Calculated properties

Formula & System & Method & Remark & Electric quadrupole coupling constant C_Q of the O-17 nucleus [MHz] \\
\hline
amorphous In-Ga-Zn oxide (In:Ga:Zn = 2:3:1) & O atom (bonded to 1 In and 2 Ga; 3.78 Å from the defect) at interstitial H (charge -1; as H on metal; nearest metals Ga at 1.7 Å, In at 1.9 Å, Ga at 2.8 Å, Ga at 3.0 Å and Ga at 3.0 Å) & LAK on r²SCAN geometries & such values missed their lab check; a learned potential made the glass; usually not the lowest form at this charge & 4.55 \\